Computed values

| Formula | Space group | Method | Formation energy per atom [eV/atom] |
|---|---|---|---|
| cubic ScZnSb | F4̄3m, No. 216 | GGA-PBEsol | -0.21 |
| trigonal TaSi₃C₄ | P3m1, No. 156 | DFT-LDA | -0.05 |